Simulation summary

a-In-Ga-Zn-O (In:Ga:Zn = 4:2:3) containing an H_i defect, charge state -1, H bonded to two In atoms (1.75 and 2.09 Å), closest O 2.41 Å away from H
functional: DFT-r2SCAN
remark: a learned potential made the glass; this method's wavenumbers just missed their lab check
highest harmonic wavenumber of H: 1656 cm-1
Bader charge of H: -0.37 e